Au3ZnAl (space group Cmcm) by r2SCAN -> reflectance (450 nm) 69 %, reflectance (550 nm) 74 %, reflectance (633 nm) 78 %, reflectance (650 nm) 79 %
La4Cu2In5 (space group P2/m) by r2SCAN -> reflectance (450 nm) 49 %, reflectance (550 nm) 56 %, reflectance (633 nm) 61 %, reflectance (650 nm) 61 %
Mg4In2Ga3 (space group C2/m) by r2SCAN -> reflectance (450 nm) 84 %, reflectance (550 nm) 84 %, reflectance (633 nm) 84 %, reflectance (650 nm) 84 %
ordered Cu3In0.5Al0.5 (space group Pmm2) by r2SCAN -> reflectance (450 nm) 32 %, reflectance (550 nm) 68 %, reflectance (633 nm) 87 %, reflectance (650 nm) 89 %
Nb6Mo5Ga (space group Immm) by r2SCAN -> reflectance (450 nm) 56 %, reflectance (550 nm) 60 %, reflectance (633 nm) 63 %, reflectance (650 nm) 63 %
V6MnFe (space group P4/mmm) by r2SCAN -> reflectance (450 nm) 58 %, reflectance (550 nm) 64 %, reflectance (633 nm) 59 %, reflectance (650 nm) 60 %
Zr2TaRu3 (space group Cmmm) by r2SCAN -> reflectance (450 nm) 51 %, reflectance (550 nm) 51 %, reflectance (633 nm) 51 %, reflectance (650 nm) 51 %
LaAuZnGe2 (space group I-4m2) by r2SCAN -> reflectance (450 nm) 54 %, reflectance (550 nm) 52 %, reflectance (633 nm) 53 %, reflectance (650 nm) 53 %
Mg2B (space group R3m) by r2SCAN -> reflectance (450 nm) 84 %, reflectance (550 nm) 84 %, reflectance (633 nm) 85 %, reflectance (650 nm) 85 %
Hf3ZrCN3 (space group Pm-3m) by r2SCAN -> reflectance (450 nm) 30 %, reflectance (550 nm) 81 %, reflectance (633 nm) 86 %, reflectance (650 nm) 87 %
Ca3Rh2Bi4 (space group C2/m) by r2SCAN+rVV10 -> reflectance (450 nm) 42 %, reflectance (550 nm) 48 %, reflectance (633 nm) 49 %, reflectance (650 nm) 49 %
Yb2YSbO6 (space group P21/c) by r2SCAN -> reflectance (450 nm) 10 %, reflectance (550 nm) 20 %, reflectance (633 nm) 18 %, reflectance (650 nm) 17 %
SrPd9As2 (space group I41/amd) by r2SCAN -> reflectance (450 nm) 58 %, reflectance (550 nm) 63 %, reflectance (633 nm) 61 %, reflectance (650 nm) 61 %
YMgCuGa (space group F-43m) by r2SCAN -> reflectance (450 nm) 54 %, reflectance (550 nm) 45 %, reflectance (633 nm) 48 %, reflectance (650 nm) 48 %
La2NiAg3 (space group Pmm2) by r2SCAN -> reflectance (450 nm) 56 %, reflectance (550 nm) 52 %, reflectance (633 nm) 56 %, reflectance (650 nm) 58 %
La2Au4Zn3Al (space group P-4m2) by r2SCAN -> reflectance (450 nm) 60 %, reflectance (550 nm) 59 %, reflectance (633 nm) 65 %, reflectance (650 nm) 66 %
Y5NiIr4 (space group P4/mmm) by r2SCAN -> reflectance (450 nm) 32 %, reflectance (550 nm) 48 %, reflectance (633 nm) 61 %, reflectance (650 nm) 63 %
Sr2Pt3Au4 (space group Fmmm) by r2SCAN -> reflectance (450 nm) 54 %, reflectance (550 nm) 56 %, reflectance (633 nm) 57 %, reflectance (650 nm) 57 %
BaPd3AsP (space group Cmcm) by r2SCAN -> reflectance (450 nm) 36 %, reflectance (550 nm) 42 %, reflectance (633 nm) 42 %, reflectance (650 nm) 42 %
Mg2AgAu4Al (space group R-3m) by r2SCAN -> reflectance (450 nm) 82 %, reflectance (550 nm) 82 %, reflectance (633 nm) 76 %, reflectance (650 nm) 76 %
AgTaS2 (space group P63/mmc) by r2SCAN -> reflectance (450 nm) 23 %, reflectance (550 nm) 42 %, reflectance (633 nm) 38 %, reflectance (650 nm) 37 %
TaFe4Ni (space group F-43m) by r2SCAN -> reflectance (450 nm) 55 %, reflectance (550 nm) 62 %, reflectance (633 nm) 60 %, reflectance (650 nm) 61 %
Nb3V2B6 (space group Cmmm) by r2SCAN -> reflectance (450 nm) 49 %, reflectance (550 nm) 51 %, reflectance (633 nm) 54 %, reflectance (650 nm) 54 %
Ca2CuN2 (space group I4/mmm) by r2SCAN -> reflectance (450 nm) 23 %, reflectance (550 nm) 17 %, reflectance (633 nm) 15 %, reflectance (650 nm) 14 %